{"formula": "1H-CaAlSi", "sg": "P-6m2", "xc": "r2SCAN + Boltzmann transport with electron-phonon scattering", "remark": "this method missed its lab check; the phonons aren't converged", "electrical resistivity due to phonon scattering at 295 K, current along a [μΩ-cm]": 35.8, "ρ_c(295 K), phonon-limited [μΩ-cm]": 114, "phonon-limited electrical resistivity at 295 K from the direction-averaged conductivity [μΩ-cm]": 46.5, "electron mean free path λ at 295 K, from the ρλ product and the phonon-limited resistivity [nm]": 3.86}
{"formula": "V2AlC MAX phase", "case": "(11-20) surface orientation, in-plane transport direction orthogonal to [1-100], no grain boundaries, purely diffuse surface scattering", "xc": "r2SCAN + a Boltzmann size-effect model", "remark": "not checked against measurements; its bulk resistivity comes from a calculation that missed its lab check", "ρ(295 K) of a square wire, w = h = 5 nm [μΩ-cm]": 133, "ρ(295 K) of a square wire, w = h = 10 nm [μΩ-cm]": 96.7, "ρ(295 K) of a square wire, w = h = 20 nm [μΩ-cm]": 78.1}
{"formula": "initially clean Pd(110) after adsorption of 7.0 Cl atoms per nm²", "case": "reaction Cl(g) → Cl(surface), lateral cell area of 0.86 nm²", "xc": "RPBE//r2SCAN+rVV10", "remark": "r2SCAN+rVV10 missed its lab check; its electronic state is in doubt; r2SCAN+rVV10's magnetism here may be an artefact", "integral reaction energy at this coverage, averaged from zero coverage [eV]": -2.51}
{"formula": "bimolecular gas-phase exchange TaBr5 + AlH(CH3)2 → TaHBr4 + Al(CH3)2Br", "xc": "CCSD(T)//ωB97X-D3(BJ)", "remark": "not checked against measurements", "reaction enthalpy ΔH_r (298 K) [kJ mol⁻¹]": -57.4}
{"formula": "isolated neutral Cr–Ta diatomic system", "case": "zero of energy at infinitely separated atoms, lowest electronic state obtained", "xc": "scalar-relativistic CCSD(T)", "remark": "not checked against measurements", "energy relative to the separated atoms at R = 0.9 Å [eV]": 205.3}
{"formula": "gas-phase ion-pair formation e⁻ + BMe2(NHMe) → BMe2⁺ + NHMe⁻ + e⁻", "xc": "PBE0-D3(BJ)//ωB97X-D3(BJ)", "remark": "not checked against measurements", "thermochemical threshold at 0 K [eV]": 11.21}
{"formula": "freestanding (111)-oriented nonpolar Pbcn HfO2 thin film with a thickness of 4 cation layers", "case": "indexed with a = 4.9 Å, b = 5.7 Å, c = 5.2 Å, no adsorbates", "xc": "r2SCAN+rVV10", "remark": "not checked against measurements; it may have no barrier to the lower form; only metastable; the k-mesh can miss a band edge", "ionization energy averaged over both surfaces [eV]": 7.04, "electron affinity χ (two-surface average) [eV]": 2.48, "theoretical band-gap energy (counting any surface states) [eV]": 4.56}
{"formula": "paired Sc_Al and O_N substituents at the 180° DW on (10-10) in wz-AlN", "case": "zigzag IDB*, q = +1, defect sites (0.333, 0.667, 0) and (0.333, 0.667, -0.5) in the nonpolar parent cell, 1 defect per 93 Å²", "xc": "HSE06 on r2SCAN+rVV10 geometries", "remark": "not checked against measurements; uncorrected for its images' field, which can attract the wall", "domain-wall binding energy of the defect (positive = bound) [eV]": 0.063, "energy difference between the two domains (absolute value) [eV]": 0.284}
{"formula": "adsorbate-free (010) face of NiSi (Miller indices referred to the Pnma cell with b shortest)", "case": "inhibitor layer of (dimethylamino)trimethylsilane (bound by SiMe3(NMe2) → SiC5H14N* + ½ H2), lateral cell area: 1.13 nm²", "xc": "rev-vdW-DF2//r2SCAN+rVV10", "remark": "r2SCAN+rVV10 missed its lab check on layers' densities and losses; another form might fill its gaps; the full layer is bonded otherwise than a lone molecule; the slab has a lower form", "differential adsorption reaction energy per molecule, 0 → 0.9 molecules/nm² (negative = exothermic) [eV]": -1.48, "differential adsorption reaction energy per molecule, 0.9 → 1.8 molecules/nm² (negative = exothermic) [eV]": -0.22}
{"formula": "beta-Ga2O3", "case": "Mg_Ga-Va_O associate, charge 0, spin 1/2, on the O site with 3 Ga at a mean 1.91 Å and the Ga site with 6 O at a mean 2.00 Å, about C1 symmetry, nucleus: O with 3 Ga at 1.88 to 2.04 Å and 1 Mg at 2.11 Å, 4.26 Å from the atom with the most spin", "xc": "r2SCAN on HSE06 geometries", "remark": "this charge is never the stable one", "¹⁷O nuclear quadrupole coupling e²Qq/h [MHz]": -3.61, "Voronoi atomic spin population ρ [electrons]": 0.013}
{"formula": "interstitial Ga atom located within the sheet of suspended monolayer GaS", "xc": "HSE06", "remark": "the same atoms are lower as another defect; not checked against measurements", "binding energy of the free neutral atom to the sheet (positive if bound) [eV]": -0.88}
{"formula": "Al2O3 on indium-terminated (001) InP", "case": "Al atom (bonded to 4 O at 1.71 to 1.80 Å; 1.5 Å into the amorphous Al2O3 from the interface) in a stack", "xc": "HSE06", "remark": "one small model of the interface", "q_IAO(Al) in the ground state [e]": 1.32}
{"formula": "[RuO(OH)4] (solvent: water)", "case": "distorted square-based pyramidal, singlet spin state", "xc": "ωB97M-V/SMD//B3LYP-D4 with no outer waters", "intrinsic atomic orbital partial charge on ruthenium [e]": 1.88, "IAO group charge averaged over the hydroxide ligands [e]": -0.37, "intrinsic atomic orbital (IAO) partial charge of the oxo ligand [e]": -0.41, "max q_IAO(H) [e]": 0.408}
{"formula": "amorphous InGaZnO4", "case": "Ga atom (bonded to 4 O; 3.96 Å from the defect) at an O vacancy holding two H (charge +2; as one H on metal and a hydroxyl; the missing O was bonded to 2 Ga and 1 Zn; nearest metals Ga at 2.0 Å, Zn at 2.1 Å, Ga at 2.5 Å, Ga at 3.1 Å and In at 3.4 Å)", "xc": "r2SCAN", "remark": "not checked against measurements; a learned potential made the glass; without the cell's charged background, about 0.2 eV higher per unit of positive charge; with the core hole its sign may differ", "Ga 1s binding energy shift without final-state effects, relative to the Ga average in the defect-free film [eV]": 0.02, "initial-state Ga 1s core-level shift (CLS) from the same atom's binding energy in the pristine structure [eV]": 0.11}
{"formula": "GaAs", "sg": "F-43m", "case": "(111) CTB, twinned by rotation, not reflection, normal strain −3%, stress held constant and its work counted, boundary recurring every 35 Å", "xc": "HSE06 on r2SCAN geometries", "remark": "not checked against measurements; a shift away from the gap comes only from the repetition", "theoretical narrowing of the energy gap E_g [eV]": 0.050, "VBM shift relative to the perfect crystal [eV]": -0.005, "ΔE_c relative to the perfect crystal (positive = higher in energy) [eV]": -0.055}
{"formula": "amorphous Si3N4 film surface with NH2 and NH site densities of 4.3 and 4.3 nm⁻², respectively", "case": "(diisopropylamino)silane adsorbed, lateral cell area: 1.16 nm²", "xc": "transition-state theory on optB88-vdW//r2SCAN+rVV10", "remark": "not checked against measurements; one patch of a glass that a learned potential made; the slab has a lower form", "Arrhenius E_des for intact molecular desorption at 250 °C [eV]": 0.70, "base-10 logarithm of the rate constant for desorption of the intact molecule in s⁻¹ at 150 °C": 9.4, "base-10 logarithm of the rate constant for desorption of the intact molecule in s⁻¹ at 250 °C": 11.0, "base-10 logarithm of the rate constant for desorption of the intact molecule in s⁻¹ at 350 °C": 12.1, "base-10 logarithm of the rate constant for desorption of the intact molecule in s⁻¹ at 450 °C": 12.8}